We ran HSE06 on spinel mercury indium sulfide and found that its theoretical band gap E$_g$ is 1.42 eV. Experiment gives HgIn2S4 (Fd-3m) a band gap of 2.0 eV (spinel, 300 K, direct, optical).
We ran r2SCAN on MgPdAu$_4$ (space group C2/m, #12) and found that its shear modulus G is 33 GPa and its Young's modulus is 92 GPa.
We ran r²SCAN+U on Cu$_6$CoO$_8$Cl (space group Fm$\bar{3}$m, #225) and found that its largest atomic magnetic moment is 2.60 μ_B, its μ$_{0M}$ is 0.00 T, its magnitude of the spin polarization at the Fermi level is 100 % and its magnetic energy difference ΔE = E$_{other}$ − E$_{FM}$ (lowest-energy other order) is -21 meV per magnetic atom.
We ran r²SCANh on hexagonal Dy(OH)3 (space group P63/m) and found that its ε$_{inf}$ is 3.05, its min ω$_{opt}$(Γ) is 117 1/cm and its highest phonon frequency at Γ with the non-analytical term correction is 3858 1/cm.